DFT results

Formula; Space group; Case; Functional; Remark; Result
bare monoclinic HfO2(-111); -; reaction MoF6 → MoF5* + F* (dissociative adsorption), 1.31 nm² cell; r2SCAN+rVV10; "not checked against measurements; a further reaction gives a lower product"; reaction energy (from the separated reactants to the product) -3.43 eV
α-cristobalite SiO2 (101) with silanol number αOH = 4.9 nm⁻² (single silanols); -; "N atom (in Cl2H2NZr; bonded to 2 H and Zr; accepting an H bond from O) of the adsorbed product of the step O-ZrCl3* + NH3 → O-ZrCl2(NH2)* + HCl (earlier: ZrCl4 binds at O-H and loses Cl as HCl), at a coverage of 0.61/nm²"; HSE06 ΔSCF on r2SCAN+rVV10 geometries; "not checked against measurements; the product may have lower forms"; core-level N 1s binding-energy shift (relative to N bonded to 3 H in gaseous NH3) -1.64 eV
1,2,4-triazole adsorbed on Ru(0001), with a quarter layer of O in hcp hollows (2×2); -; intact molecule, surface coverage 0.99 nm^-2; vdW-DF2; -; shortest bond from adsorbate N to surface Ru 2.25 Å
amorphous InGaZnO4 with 6.9×10¹⁴ OH/cm²; -; "reaction O-W(NtBu)2(NMe2)* + H2O → O-W(NtBu)2(OH)* + HNMe2 (co-reactant's ligand exchange; following O-H* + W(NtBu)2(NMe2)2 → O-W(NtBu)2(NMe2)* + HNMe2; the grafted W is bonded to one O and one OH of the surface), 1.16 nm² surface cell"; transition-state theory on ωB97M-V//r2SCAN+rVV10; "r2SCAN+rVV10 missed its lab check on barriers; a higher saddle may lie on the way; one patch of a glass that a learned potential made"; log10 of the rate constant of crossing the barrier in s⁻¹ (from the adsorbed state, 400 °C) 3.8
elementary step *AlBr + *H → *Al + *HBr on the Al-terminated (110) surface of Al3Ta; -; -; optB88-vdW//rev-vdW-DF2; "this method puts whole depositions too far uphill; the surface itself rearranges"; reaction energy (each species adsorbed separately) 1.14 eV
C (carbon); Fd-3m; under (111)[11-2] shear, all other stress components relaxed; r2SCAN meta-GGA; -; "true shear stress (at 21% shear strain) 83.4 GPa; true shear stress (at 24.5% shear strain) 90.2 GPa; true shear stress (at 28% shear strain) 94.8 GPa; true shear stress (at 31.5% shear strain) 96.9 GPa; true shear stress (at 33.2% shear strain) 95.4 GPa"
Si-F bond cleavage in Si(SiH3)3-F (cluster model of halogen-etched Si) by aqueous OH⁻; -; 2 additional explicit H₂O, etchant at 1 mol L⁻¹, associative reaction path; LC-ωPBE-D3(BJ)/SMD//B3LYP-D4; this method missed its lab check; "Gibbs energy of the reactant complex relative to the separated reactants (25 °C) 35.6 kJ/mol; Gibbs energy of the intermediate relative to the separated reactants (adduct, 25 °C) -26.7 kJ/mol; Gibbs energy of the second transition state relative to the separated reactants (Si-F breaks, 25 °C) -10.2 kJ/mol; Gibbs energy of the product complex relative to the separated reactants (25 °C) -49.3 kJ/mol"
clean (110) surface of molybdenum; -; O atom (bonded to H and C, and to Mo of the surface) of intact adsorbed acetic acid, at a coverage of 0.89/nm²; r2SCAN+rVV10; -; "bond length O-H 0.97 Å; bond length O-C 1.43 Å; bond length O-Mo (to the surface) 2.25 Å; height above the adsorbate-free surface's top heavy atom 2.2 Å"
polar tetragonal (P4mm) PbTiO3(001) slab between the (001) faces of two short-circuited copper electrodes; -; 17 cation planes thick, ending in PbO, fcc Cu strained to fit the film, abrupt single-domain model, at the interface that the polarization points away from; r2SCAN+rVV10; "not checked against measurements; the electrode is strained by up to 8.7%"; "distance from the film's outermost cations to the electrode's first plane 2.44 Å; buckling of the electrode's first plane 0.32 Å; Bader charge of the nearer half of the electrode 2.07 e/nm²; mean Bader charge of the film's outermost O -1.22 e; greatest height of the film's O beyond its outermost cations 0.41 Å"
thermal atomic layer deposition of MoSi2 from MoF5 followed by SiH3N(CH3)2 on the Si-terminated (112) surface of tetragonal MoSi2; -; doses: 10 Pa for 2 s then 100 Pa for 10 s, with 5 s purges; a mean-field microkinetic model on rev-vdW-DF2 (worse than guessing on published processes); "this model missed its lab check; growth from the precursor alone may be false; saturation is unsure, as dense layers rebuild the surface; by-products leave only because the model's crowding weakens their binding; unlimited, CVD-like growth from an endless supply of gas, off the film's composition; the outcome rests on a by-product's vapour pressure, which is very unsure"; "net Mo growth per cycle (100 °C) 2100 atoms/nm²; net Si growth per cycle (100 °C) 0.00 atoms/nm²"
Pca2_1 Hf0.5Zr0.5O2(001) ferroelectric capacitor with Si-terminated MoSi2(001) electrodes under short-circuit boundary conditions; -; 8 cation planes thick, ordered alloy, tetragonal MoSi2 strained to fit the film, abrupt single-domain model, polarization counted from cubic fluorite, polarized from bottom to top, with one O vacancy in the outermost layer at the bottom interface, one per 53 Å², neutral cell, planes counted from the interface that the polarization points away from; r2SCAN+rVV10; not checked against measurements; "mean cation Bader charge in cation plane 7 2.66 e; mean cation Bader charge in cation plane 8 2.40 e"
polar Pca2₁ phase of ZrO2 with 6.25 cat.% Ce; -; (111)-oriented film at -3% biaxial strain, single Zr30Ce2O64 special quasirandom structure; r2SCAN+rVV10; -; "effective coordination number of Ce 6.8; mean bond length of Ce 2.249 Å; effective coordination number of Zr 6.7; mean bond length of Zr 2.126 Å; effective coordination number of O 3.4; mean bond length of O 2.131 Å"